Calculated properties

Crystal	System	Theory	Remark	Result
a-InGaZnO (In:Ga:Zn = 2:3:1)	O atom (bonded to 2 In and 1 Zn; 2.40 Å from the defect) at an O vacancy (charge +2; the missing O was bonded to 2 In and 1 Ga; nearest metals In at 2.1 Å, In at 2.4 Å, Ga at 2.8 Å, Ga at 3.1 Å and Zn at 3.3 Å)	LAK on r2SCAN geometries	such values missed their lab check; a learned potential made the glass; includes a lasting rearrangement of the glass	¹⁷O quadrupolar coupling constant C_Q 4.92 MHz
non-crystalline In-Zn oxide of metal composition In:Zn = 1:5	O atom (bonded to 2 In and 3 Zn; 3.71 Å from the defect) at an O vacancy holding two H (charge +2; as one H on metal and a hydroxyl; the missing O was bonded to 2 In and 2 Zn; nearest metals Zn at 1.8 Å, In at 2.4 Å, In at 2.4 Å, Zn at 2.8 Å and Zn at 3.6 Å)	HSE06 on r2SCAN geometries	such values missed their lab check; a learned potential made the glass	¹⁷O quadrupolar coupling constant C_Q -1.45 MHz
a-InGaZnO (In:Ga:Zn = 1:2:1)	O atom (bonded to 1 In and 2 Ga at 1.85 to 2.20 Å), defect-free, quenched sample 8	r2SCAN with semicore states	such values missed their lab check; a learned potential made the glass	¹⁷O quadrupolar coupling constant C_Q 6.03 MHz
non-crystalline Ga-Zn oxide of metal composition Ga:Zn = 1:1	O atom (bonded to 2 Ga and 1 Zn; 3.71 Å from the defect) at an O vacancy holding one H (charge -1; as H on metal; the missing O was bonded to 2 Ga and 1 Zn; nearest metals Ga at 1.2 Å, Ga at 1.7 Å, Zn at 2.7 Å, Ga at 3.5 Å and Zn at 3.6 Å)	r2SCAN	such values missed their lab check; a learned potential made the glass; metals trap two of the electrons	¹⁷O quadrupolar coupling constant C_Q 5.41 MHz; electric field gradient asymmetry parameter 0.43
non-crystalline In-Ga oxide of metal composition In:Ga = 1:5	O atom (bonded to 3 Ga; to 2 Ga without the defect; 3.54 Å from the defect) at an O vacancy holding one H (charge +1; as H on metal; the missing O was bonded to 3 Ga; nearest metals Ga at 1.9 Å, Ga at 2.1 Å, Ga at 2.4 Å, Ga at 3.4 Å and Ga at 3.6 Å)	r2SCAN	such values missed their lab check; a learned potential made the glass; includes a lasting rearrangement of the glass; the sign means little, as η is near 1	¹⁷O quadrupolar coupling constant C_Q -5.98 MHz; electric field gradient asymmetry parameter 0.93
a-InGaZnO (In:Ga:Zn = 2:1:1)	O atom (bonded to 1 In, 2 Ga and 1 Zn; 2.86 Å from the defect) at interstitial H (charge -1; as a hydroxyl; nearest metals Zn at 2.6 Å, Ga at 2.7 Å, In at 2.7 Å, In at 2.7 Å and Zn at 3.1 Å)	HSE06 on r2SCAN geometries	such values missed their lab check; a learned potential made the glass; it may ionize in a larger cell; metals trap two of the electrons, and in HSE06 such forms are almost never as stable as charge +1	¹⁷O quadrupolar coupling constant C_Q -1.51 MHz
non-crystalline In-Ga oxide of metal composition In:Ga = 1:1	O atom (bonded to 4 In; 3.24 Å from the defect) at an O vacancy with one H 2.5 Å away (charge -1; as H on metal; the missing O was bonded to 3 In; the metals nearest to the vacant site are In at 1.6 Å, In at 1.9 Å, In at 2.2 Å, Ga at 3.2 Å and In at 3.5 Å)	LAK on r2SCAN geometries	such values missed their lab check; a learned potential made the glass; metals trap two of the electrons, and in HSE06 such forms are almost never as stable as charge +1; the sign means little, as η is near 1	¹⁷O quadrupolar coupling constant C_Q 2.13 MHz
non-crystalline In-Zn oxide of metal composition In:Zn = 5:1	O atom (bonded to 4 In at 2.05 to 2.32 Å), defect-free, quenched sample 4	r2SCAN with semicore states	such values missed their lab check; a learned potential made the glass	¹⁷O quadrupolar coupling constant C_Q -2.83 MHz
a-InGaZnO (In:Ga:Zn = 2:1:3)	O atom (bonded to 4 Zn; 2.87 Å from the defect) at an O vacancy holding two H (charge +2; as one H on metal and a hydroxyl; the missing O was bonded to 1 Ga and 3 Zn; nearest metals Zn at 1.9 Å, Zn at 2.0 Å, Zn at 2.3 Å, Ga at 3.1 Å and Zn at 3.4 Å)	r2SCAN	such values missed their lab check; a learned potential made the glass	¹⁷O quadrupolar coupling constant C_Q 2.86 MHz; electric field gradient asymmetry parameter 0.38
a-InGaZnO (In:Ga:Zn = 3:2:1)	O atom (bonded to 2 In and 2 Ga; 3.39 Å from the defect) at interstitial H (charge -1; as a hydroxyl; nearest metals Zn at 2.4 Å, Ga at 2.4 Å, Ga at 2.5 Å, Ga at 2.7 Å and In at 2.9 Å)	LAK on r2SCAN geometries	such values missed their lab check; a learned potential made the glass; metals trap two of the electrons, and in HSE06 such forms are almost never as stable as charge +1; includes a lasting rearrangement of the glass	¹⁷O quadrupolar coupling constant C_Q -2.79 MHz
a-InGaZnO (In:Ga:Zn = 2:1:2)	O atom (bonded to 2 In and 1 Ga at 1.84 to 2.17 Å), defect-free, quenched sample 5	r2SCAN with semicore states	such values missed their lab check; a learned potential made the glass	¹⁷O quadrupolar coupling constant C_Q 5.58 MHz
a-InGaZnO (In:Ga:Zn = 1:1:2)	O atom (bonded to 3 In and 1 Zn; 3.55 Å from the defect) at an O vacancy with one H 3.7 Å away (charge -1; as H on metal; the missing O was bonded to 2 Ga and 1 Zn; the metals nearest to the vacant site are Zn at 1.4 Å, In at 1.9 Å, Zn at 2.3 Å, Ga at 3.0 Å and Zn at 3.3 Å)	HSE06 on r2SCAN geometries	such values missed their lab check; a learned potential made the glass; metals trap two of the electrons, and in HSE06 such forms are almost never as stable as charge +1	¹⁷O quadrupolar coupling constant C_Q 1.62 MHz
non-crystalline In-Zn oxide of metal composition In:Zn = 1:3	O atom (bonded to 1 In and 3 Zn; 2.97 Å from the defect) at an O vacancy (charge 0; the missing O was bonded to 1 In and 3 Zn; nearest metals In at 1.7 Å, Zn at 1.8 Å, Zn at 2.1 Å, Zn at 2.5 Å and In at 3.3 Å)	HSE06 on r2SCAN geometries	such values missed their lab check; a learned potential made the glass; it may ionize in a larger cell	¹⁷O quadrupolar coupling constant C_Q 4.63 MHz
non-crystalline In-Ga oxide of metal composition In:Ga = 1:2	O atom (bonded to 2 In and 2 Ga; 3.68 Å from the defect) at interstitial H (charge +1; as a hydroxyl; nearest metals Ga at 2.4 Å, In at 2.6 Å, Ga at 3.1 Å, Ga at 3.2 Å and In at 3.2 Å)	LAK on r2SCAN geometries	such values missed their lab check; a learned potential made the glass; includes a lasting rearrangement of the glass	¹⁷O quadrupolar coupling constant C_Q -2.18 MHz
non-crystalline Ga-Zn oxide of metal composition Ga:Zn = 1:2	O atom (neighbours Ga at 1.80 Å (which has 4 O), Zn at 1.90 Å (4 O), Zn at 1.98 Å (4 O); 3.23 Å from the defect) at an O vacancy holding one H (charge +1; as H on metal; the missing O was bonded to 2 Ga and 1 Zn; nearest metals Ga at 2.1 Å, Zn at 2.3 Å, Ga at 2.4 Å, Ga at 3.0 Å and Zn at 3.2 Å)	r2SCAN	such values missed their lab check; a learned potential made the glass; includes a lasting rearrangement of the glass	¹⁷O quadrupolar coupling constant C_Q 3.43 MHz; electric field gradient asymmetry parameter 0.55
amorphous In-Ga-Zn oxide (In:Ga:Zn = 1:3:2)	O atom (bonded to 1 Ga and 2 Zn; 3.04 Å from the defect) at an O vacancy with one H 3.8 Å away (charge -1; as H on metal; the missing O was bonded to 3 Ga; the metals nearest to the vacant site are Ga at 1.4 Å, In at 2.1 Å, Zn at 2.4 Å, Ga at 3.3 Å and Ga at 3.4 Å)	HSE06 on r2SCAN geometries	such values missed their lab check; a learned potential made the glass; metals trap two of the electrons, and in HSE06 such forms are almost never as stable as charge +1	¹⁷O quadrupolar coupling constant C_Q 5.40 MHz
a-InGaZnO (In:Ga:Zn = 5:1:6)	O atom (bonded to 3 In and 1 Ga; 3.04 Å from the defect) at an O vacancy (charge +2; the missing O was bonded to 3 In; nearest metals In at 2.1 Å, In at 2.3 Å, In at 2.4 Å, In at 3.0 Å and In at 3.2 Å)	HSE06 on r2SCAN geometries	such values missed their lab check; a learned potential made the glass	¹⁷O quadrupolar coupling constant C_Q -2.06 MHz
non-crystalline Ga-Zn oxide of metal composition Ga:Zn = 1:5	O atom (bonded to 1 Ga and 2 Zn; 2.99 Å from the defect) at interstitial H (charge +1; as a hydroxyl; nearest metals Ga at 2.4 Å, Zn at 2.4 Å, Zn at 2.5 Å, Ga at 2.6 Å and Zn at 2.7 Å)	HSE06 on r2SCAN geometries	such values missed their lab check; a learned potential made the glass	¹⁷O quadrupolar coupling constant C_Q 3.67 MHz
non-crystalline In-Zn oxide of metal composition In:Zn = 1:1	O atom (bonded to 2 In and 1 Zn; 3.37 Å from the defect) at an O vacancy with one H 3.6 Å away (charge -1; as H on metal; the missing O was bonded to 1 In and 3 Zn; the metals nearest to the vacant site are In at 2.0 Å, Zn at 2.1 Å, In at 2.4 Å, In at 2.6 Å and Zn at 3.1 Å)	HSE06 on r2SCAN geometries	such values missed their lab check; a learned potential made the glass; it may ionize in a larger cell; metals trap two of the electrons, and in HSE06 such forms are almost never as stable as charge +1	¹⁷O quadrupolar coupling constant C_Q 5.27 MHz
amorphous Ga-Zn oxide (Ga:Zn = 5:1)	O atom (bonded to 2 Ga and 2 Zn; to 2 Ga and 1 Zn without the defect; 3.91 Å from the defect) at interstitial H (charge -1; as a hydroxyl; nearest metals Zn at 2.5 Å, Ga at 2.5 Å, Zn at 2.6 Å, Ga at 2.8 Å and Ga at 3.0 Å)	HSE06 on r2SCAN geometries	such values missed their lab check; a learned potential made the glass; metals trap two of the electrons	¹⁷O quadrupolar coupling constant C_Q -3.48 MHz
non-crystalline Ga-Zn oxide of metal composition Ga:Zn = 2:1	O atom (neighbours Ga at 1.81 Å (which has 4 O), Zn at 1.90 Å (4 O), Zn at 1.90 Å (4 O); 3.13 Å from the defect) at an O vacancy (charge +2; the missing O was bonded to 2 Ga and 2 Zn; nearest metals Ga at 2.1 Å, Zn at 2.2 Å, Ga at 2.4 Å, Ga at 3.5 Å and Zn at 3.5 Å)	r2SCAN	such values missed their lab check; a learned potential made the glass; includes a lasting rearrangement of the glass	¹⁷O quadrupolar coupling constant C_Q 3.98 MHz; electric field gradient asymmetry parameter 0.51
non-crystalline In-Zn oxide of metal composition In:Zn = 2:1	O atom (bonded to 3 In and 1 Zn; to 3 In and 2 Zn without the defect; 3.79 Å from the defect) at interstitial H (charge +1; as a hydroxyl; nearest metals In at 2.5 Å, In at 2.6 Å, Zn at 2.7 Å, In at 2.8 Å and Zn at 2.9 Å)	HSE06 on r2SCAN geometries	such values missed their lab check; a learned potential made the glass	¹⁷O quadrupolar coupling constant C_Q 1.85 MHz
a-InGaZnO (In:Ga:Zn = 5:1:3)	O atom (bonded to 2 In and 2 Zn; to 1 In and 2 Zn without the defect; 3.49 Å from the defect) at an O vacancy with one H 3.0 Å away (charge -1; as H on metal; the missing O was bonded to 1 Ga and 2 Zn; the metals nearest to the vacant site are Ga at 1.6 Å, Zn at 1.7 Å, Zn at 2.0 Å, Zn at 3.0 Å and Zn at 3.2 Å)	HSE06 on r2SCAN geometries	such values missed their lab check; a learned potential made the glass; it may ionize in a larger cell; metals trap two of the electrons, and in HSE06 such forms are almost never as stable as charge +1	¹⁷O quadrupolar coupling constant C_Q -2.88 MHz
a-InGaZnO (In:Ga:Zn = 3:1:1)	O atom (bonded to 1 In and 2 Zn; 2.91 Å from the defect) at an O vacancy (charge +2; the missing O was bonded to 3 In and 1 Zn; nearest metals Zn at 2.1 Å, In at 2.3 Å, In at 2.4 Å, In at 2.6 Å and Ga at 3.8 Å)	HSE06 on r2SCAN geometries	such values missed their lab check; a learned potential made the glass	¹⁷O quadrupolar coupling constant C_Q 4.65 MHz
a-InGaZnO (In:Ga:Zn = 1:4:1)	O atom (bonded to 1 Ga and 2 Zn; 2.66 Å from the defect) at an O vacancy holding one H (charge -1; as H on metal; the missing O was bonded to 2 Ga and 1 Zn; nearest metals Ga at 1.5 Å, Ga at 1.5 Å, Zn at 2.1 Å, Zn at 3.5 Å and Zn at 3.6 Å)	r2SCAN	such values missed their lab check; a learned potential made the glass; metals trap two of the electrons, and in HSE06 such forms are almost never as stable as charge +1	¹⁷O quadrupolar coupling constant C_Q 3.04 MHz; electric field gradient asymmetry parameter 0.79
a-InGaZnO (In:Ga:Zn = 1:1:4)	O atom (bonded to 4 Zn; 3.40 Å from the defect) at interstitial H (charge -1; as a hydroxyl; nearest metals Zn at 2.3 Å, Zn at 2.7 Å, Zn at 2.7 Å, Ga at 2.8 Å and In at 2.8 Å)	HSE06 on r2SCAN geometries	such values missed their lab check; a learned potential made the glass; metals trap two of the electrons, and in HSE06 such forms are almost never as stable as charge +1; includes a lasting rearrangement of the glass	¹⁷O quadrupolar coupling constant C_Q 2.05 MHz
a-InGaZnO (In:Ga:Zn = 4:2:3)	O atom (bonded to 1 In and 2 Ga; 2.92 Å from the defect) at an O vacancy holding one H (charge -1; as H on metal; the missing O was bonded to 2 In and 2 Zn; nearest metals In at 1.7 Å, In at 2.1 Å, Zn at 2.3 Å, Zn at 2.3 Å and In at 3.2 Å)	HSE06 on r2SCAN geometries	such values missed their lab check; a learned potential made the glass; metals trap two of the electrons, and in HSE06 such forms are almost never as stable as charge +1	¹⁷O quadrupolar coupling constant C_Q 5.66 MHz
amorphous Ga2O3	O atom (bonded to 3 Ga; 3.96 Å from the defect) at interstitial H (charge +1; as a hydroxyl; nearest metals Ga at 2.4 Å, Ga at 2.4 Å, Ga at 2.5 Å, Ga at 2.5 Å and Ga at 2.6 Å)	HSE06 on r2SCAN geometries	such values missed their lab check; a learned potential made the glass	¹⁷O quadrupolar coupling constant C_Q 6.62 MHz
amorphous In-Ga oxide (In:Ga = 3:1)	O atom (bonded to 3 In and 1 Ga; 3.41 Å from the defect) at interstitial H (charge -1; as a hydroxyl; nearest metals In at 2.5 Å, In at 2.5 Å, In at 2.8 Å, In at 3.0 Å and In at 3.3 Å)	LAK on r2SCAN geometries	such values missed their lab check; a learned potential made the glass; it may ionize in a larger cell; metals trap two of the electrons, and in HSE06 such forms are almost never as stable as charge +1; includes a lasting rearrangement of the glass	¹⁷O quadrupolar coupling constant C_Q 2.27 MHz
amorphous In-Ga oxide (In:Ga = 2:1)	O atom (bonded to 2 In and 1 Ga; 3.87 Å from the defect) at interstitial H (charge +1; as a hydroxyl; nearest metals Ga at 2.4 Å, In at 2.6 Å, Ga at 2.7 Å, In at 2.7 Å and Ga at 2.8 Å)	r2SCAN	such values missed their lab check; a learned potential made the glass	¹⁷O quadrupolar coupling constant C_Q 5.68 MHz; electric field gradient asymmetry parameter 0.12
non-crystalline In-Zn oxide of metal composition In:Zn = 1:2	O atom (bonded to 2 In and 2 Zn; 3.31 Å from the defect) at an O vacancy (charge +2; the missing O was bonded to 3 Zn; nearest metals Zn at 2.1 Å, Zn at 2.2 Å, Zn at 2.8 Å, Zn at 2.8 Å and Zn at 3.2 Å)	LAK on r2SCAN geometries	such values missed their lab check; a learned potential made the glass	¹⁷O quadrupolar coupling constant C_Q -2.00 MHz